Simulation summary

Compound & Space group & System & Functional & Volume per atom [A^3/atom] \\
\hline
trigonal NaInHfF6 & P312, No. 149 & +1% biaxial strain in the (10-10) plane & HSE & 19.4 \\
orthorhombic InB3N2P2 & Pmm2, No. 25 & -3% biaxial strain in the (010) plane & r²SCAN+rVV10 & 13.3 \\
monoclinic TiCo2PdSi4 & Pm, No. 6 & - & SevenNet-0 (machine-learned potential) & 13.4 \\
orthorhombic MoPtCo & Cmmm, No. 65 & - & HISS+SOC & 13.7 \\